First-principles data

1. InP0.889Sb0.111 in F-43m, cubic, random alloy: r2SCAN+rVV10 E_f -0.3 eV atom⁻¹
2. Cu2Si0.75Ge0.25Se3 in Cc, monoclinic, random alloy: r²SCAN E_f -0.3 eV atom⁻¹
3. CuIn0.875B0.125S2 in I-42d, tetragonal, random alloy: r²SCAN E_f -0.6 eV atom⁻¹
4. orthorhombic AgAlO2: r²SCAN E_f -2.1 eV atom⁻¹